Simulation summary

Crystal	Space group	System	measured	Method	Result
In3GaSe4	Pm	sheet, 1 layer	-	r2SCAN+D3(BJ)	computed lowest direct band-gap energy E_dir 2.083 eV
C3Mo2N3NbTa2W	Cm	-	-	PET-OMat-S (machine-learned potential)	aggregate shear-wave velocity VS 3.707 km s⁻¹; θD from the mean sound velocity 560.6 K
Ge2HfO8Sn	P2	-	-	DFT-PBEsol	mixing energy relative to SnGe3O8 and SnHf3O8 in the P2 structure 38.13 meV per atom
O2PbSn	P4/nmm	nanosheet, 2 layers	-	rev-vdW-DF2	cleavage energy 0.40 J m⁻²
orthorhombic perovskite GaLaO3 (0 0 1)	-	8.3 Å film	-	DFT-PBEsol	VBM depth below vacuum 6.03 eV
CN2Ta2W (0 1 0)	Amm2	8.8 Å film	-	MACE-MPA-0 (machine-learned potential)	surface energy 2.36 J m⁻²
Ta2WMoS8	Pmm2	neutral Ta vacancy (site 1 of 2), 24-atom cell, from the pure elements	-	optB88-vdW	formation energy 6.11 eV
hexagonal CdTe (10-10)	-	15.9 Å film	CdTe (F-43m): ionisation energy = 5.78 eV	PBE0@PBE	VBM depth below vacuum 6.09 eV